Calculated properties

Task: estimate the DFT-HSE06 result for Co1 Ir3 Ni1 (space group #8) (remark: doubtful).
Answer: enthalpy of mixing ΔH_mix from the I4/m end members Ir4Ni and Co4Ni -65.20 meV/atom